TASK gives Ga on Si's site near the interface of SiO2 on the polar faces of Al0.25Ga0.75N (5.8 Å into the amorphous SiO2 from interface 2, the N face, (000-1), of Al0.25Ga0.75N against SiO2, at a site bonded to 4 O) (remark: one site in one model; a metastable level in HSE06; the same calculation in HSE06 missed its lab check) an ε(0/-1) − E_VBM, Al0.25Ga0.75N of 0.14 eV.